Calculated properties

Ru3As2 [P-3m1, #164] was studied in SevenNet-0 (machine-learned potential) (remark: without LO-TO splitting), where its highest zone-center phonon equals 200 cm⁻¹.
AuCd2AlSe4 [I-42m] was studied in PET-MAD-S 1.6 (machine-learned potential) (remark: without LO-TO splitting), where its highest zone-center phonon equals 340 cm⁻¹.
Fe3Ge [Fm-3m, #225] was studied in MACE-MPA-0 (machine-learned potential) (remark: without LO-TO splitting), where its highest zone-center phonon equals 244 cm⁻¹.
MgGa2Se4 [R-3m] was studied in LDA (remark: without LO-TO splitting), where its highest zone-center phonon equals 322 cm⁻¹.
Within HSE06, TiGe [P63/mmc, #194] (remark: without LO-TO splitting) is found to have a highest zone-center phonon of 322 cm⁻¹.
Pd2CuZn6 [P-62m, #189] was studied in MACE-MPA-0 (machine-learned potential) (remark: without LO-TO splitting), where its highest zone-center phonon equals 186 cm⁻¹.
ZnTlAsSe [R3m, #160] was studied in HSE06 (remark: without LO-TO splitting), where its highest zone-center phonon equals 218 cm⁻¹.
Within PBEsol, Sc2Zr2BiSb [I4mm, #107] (remark: without LO-TO splitting) is found to have a highest zone-center phonon of 225 cm⁻¹.